DFT results

Formula; Symmetry; experiment; Functional; Remark; Formation energy per atom [eV atom⁻¹]
Sc2TaNbO8; C2; -; r2SCAN; -; -3.39
La4Ga2Si5Ge; C2; -; vdW-DF2; doubtful: it includes the strain energy of another functional's geometry; -0.45
Hf2PtS4Se2; C2/m; -; r2SCAN; doubtful: it includes the strain energy of another functional's geometry; -1.29
TiGa; P4/mmm; -; LDA; doubtful: it includes the strain energy of another functional's geometry; -0.10
ZrTa2MoSi2; Cm; -; r2SCAN; -; -0.55
BaCdPb; P63/mmc; -; r2SCAN; -; -0.61
Rb2SiSe3; P-1; -; PBEsol; -; -0.97
TaCuGa2; P4/mmm; -; r2SCAN; -; -0.20
BaNiBr6; R-3m; -; r²SCAN+rVV10; -; -1.32
TaSe2H; R3m; -; RPA@r²SCAN; -; -0.82
Mn2FeNi9; P-3m1; -; r2SCAN; -; -0.19
Sr2BaGa; P4mm; -; PBEsol; -; -0.20
MgCd5Zn4Sn2; I4/mmm; -; PET-OMAD-S (machine-learned potential); -; 0.04
IrRhAgGa; F-43m; -; PET-OMAD-S (machine-learned potential); -; -0.02
Sc2AuCu; Fm-3m; -; PBEsol; -; -0.55
AgAl2B6; P6/mmm; -; r2SCAN; -; 0.22
Zr2TiRh; P4/mmm; -; SOGGA; -; -0.38
MgGa2; P-62m; MgGa2 (phase not stated): formation enthalpy = -27.72 kJ/mol (derived from measured fusion and liquid mixing enthalpies, fusion and mixing calorimetry); r2SCAN; -; 0.01
Cd2N2SeS5; P1; -; r2SCAN; doubtful: it includes the strain energy of another functional's geometry; 0.15
Ga4AlP2Bi3; Cm; -; PET-MAD-S 1.6 (machine-learned potential); -; -0.16
Ge7C; Pmm2; -; LDA; -; 0.28
Ag2In2SeSTe2; C2; -; MS-PBEl; -; -0.31
Al2SiTe; I-42d; -; PBEsol; -; -0.09
MgPb3S3Se; R3m; -; r²SCAN+rVV10+SOC; -; -0.82